[PET-MAD-S 1.6 (machine-learned potential)] (110) W5Ag2 surface in C2/m, 13.1-Å-thick slab: surface energy σ = 2.8 J/m2
[hybrid DFT (HSE06)] (100) V10Mo surface in C2/m, 15.9-Å-thick slab (remark: doubtful: it includes the strain energy of another functional's geometry): surface energy σ = 2.8 J/m2
[DFT (LDA)] (10-11) LaMn6Sn4Ge2 surface in P6/mmm, 4.1-Å-thick slab (remark: doubtful: it includes the strain energy of another functional's geometry): surface energy σ = 1.5 J/m2
[LDA+SOC] (110) CoPtZn2 surface in Fm-3m, 4.2-Å-thick slab (remark: doubtful: it includes the strain energy of another functional's geometry): surface energy σ = 1.9 J/m2
[HSE03] (11-20) hcp gold surface in P6_3/mmc, 4.3-Å-thick slab (remark: doubtful: it includes the strain energy of another functional's geometry): surface energy σ = 1.0 J/m2 [lab value: Au (Fm-3m): mean surface energy = 1.41 J/m² (near melting point)]
[Tersoff (force field)] SiC in Amm2, (010) surface, 9.4 Å film (remark: doubtful: the reference from which the result counts may be unsound): surface energy σ = 0.9 J/m2 [lab value: SiC (hexagonal, P63mc): mean surface energy = 3 J/m²]
[r2SCAN+rVV10] (100) Sr2IrNiO6 surface in I4/m, 10.9-Å-thick slab (remark: doubtful: it includes the strain energy of another functional's geometry): surface energy σ = 1.7 J/m2
[DFT-PBEsol] MoRuGe in P-6m2, (11-20) surface, 8.4 Å film: surface energy σ = 2.5 J/m2